With r²SCAN, we obtain for Au3 Ca8 Pd3 Zn2 [Fmm2, #42] an average distance between Pd and its 2 nearest neighbours of 2.712 Å.
With r²SCAN, we obtain for Au1 Ca8 Pd5 Zn2 [Fmm2, #42] an average distance between Pd and its 2 nearest neighbours of 2.686 Å.